First-principles data

Nb2PTe2 (R-3m), wavelength: 633, thickness: 10; r²SCAN+rVV10; chroma √(a*² + b*²) 5; integrated solar absorptance A_sol of an optically flat surface 50 %; luminous transmittance T_lum at a film thickness of 10 nm 21 %; width of the spectral range with hyperbolic behavior 0.44 eV
Y₂NiTe₆ (Amm2), wavelength: 633, thickness: 10; DFT (PBEsol); chroma √(a*² + b*²) 6; integrated solar absorptance A_sol of an optically flat surface 41 %; luminous transmittance T_lum at a film thickness of 10 nm 39 %; width of the spectral range with hyperbolic behavior 1.23 eV
Y₄PtAg₃ (Im3̄m), wavelength: 633, thickness: 10; DFT (PBEsol); chroma √(a*² + b*²) 18; integrated solar absorptance A_sol of an optically flat surface 40 %; luminous transmittance T_lum at a film thickness of 10 nm 49 %; width of the spectral range with hyperbolic behavior 0.00 eV
Y₂Al (Pnma), wavelength: 633, thickness: 10; DFT (PBEsol); chroma √(a*² + b*²) 3; integrated solar absorptance A_sol of an optically flat surface 43 %; visible light transmission (VLT) at 10 nm film thickness 26 %; width of the spectral range with hyperbolic behavior 0.00 eV; variation of reflectance R with polarisation at 633 nm 5 points; average C_abs/V of a small sphere in water (λ = 400–700 nm) 16.6 μm² per μm³
PaB₁₂ (Fm3̄m), wavelength: 633, thickness: 10; r2SCAN meta-GGA; chroma √(a*² + b*²) 6; integrated solar absorptance A_sol of an optically flat surface 53 %; visible light transmission (VLT) at 10 nm film thickness 42 %; width of the spectral range with hyperbolic behavior 0.00 eV; variation of reflectance R with polarisation at 633 nm 0 points
Hf₂BCl₂ (R3̄m), wavelength: 633, thickness: 10; r²SCAN+rVV10; chroma √(a*² + b*²) 21; integrated solar absorptance A_sol of an optically flat surface 61 %; luminous transmittance T_lum at a film thickness of 10 nm 66 %; width of the spectral range with hyperbolic behavior 1.01 eV